formula  symmetry  case  theory  result  expt.
monoclinic Al2F3  C2/m  at the lattice parameters of In2F3  MS2  calculated E_g (direct) 1.276 eV  -
Cs2TeCl4Br2  I4/mmm  -  LDA  calculated E_g (direct) 2.352 eV  -
trigonal Ba3Mg2Cu2As4  P-3m1  -  SCAN  calculated E_g (direct) 0.739 eV  -
tetragonal magnesium germanium phosphide  I-42d  -  WC  calculated E_g (direct) 1.336 eV  MgGeP2 (sphalerite, F-43m): band gap = 2.0 eV
monoclinic barium metatantalate  C2/m  -  r²SCAN  calculated E_g (direct) 4.571 eV  BaTa2O6 (tetragonal, P4/mbm): band gap = 3.8 eV
CaSn2Te3  P-3m1  +1% biaxial strain in the (0001) plane  r²SCAN  calculated E_g (direct) 0.805 eV  -
Li2LaSbTe3S  Pm  -  r2SCAN+D3(BJ)+SOC  calculated E_g (direct) 1.514 eV  -
K5AuAs2  R-3m  -  evGW0@PBEsol  calculated E_g (direct) 1.903 eV  -
orthorhombic NaCaClBr2  Cmcm  -  GGA-PBEsol  calculated E_g (direct) 4.200 eV  -
monoclinic ordered Zn0.5Hg0.5Se0.25Te0.75  Cm  -  HSE  calculated E_g (direct) 0.344 eV  -
SrZrN2  I-42d  -  HSE  calculated E_g (direct) 3.401 eV; hole effective mass m_h* harmonically averaged over directions 1.119 m_e  -
orthorhombic Sr3Ti2O7  Imm2  at the lattice parameters of Ca3Ti2O7  HSE  calculated E_g (direct) 3.718 eV  -